| formula | space group | case | method | remark | result |
|---|---|---|---|---|---|
| Ge2Si3 | R-3m | - | DFT-PBE | - | harmonic average of the effective mass of holes over crystal directions 0.153 m_0 |
| BeCd$_{2}$MgSe$_{4}$ | Pmm2 | - | DFT-PBEsol | - | harmonic average of the effective mass of holes over crystal directions 0.286 m_0 |
| La$_{4}$YLuO$_{9}$ | Cm | -0.5% biaxial strain in the (100) plane | DFT-PBEsol | - | harmonic average of the effective mass of holes over crystal directions 2.070 m_0; strain energy 0.355 meV atom⁻¹; ⟨σ$_{∥}$⟩ (tension positive) -0.650 GPa |
| SrSi$_{6}$N$_{8}$ | Imm2 | -3% uniaxial strain along [001] | DFT (r2SCAN) | doubtful | harmonic average of the effective mass of holes over crystal directions 1.675 m_0 |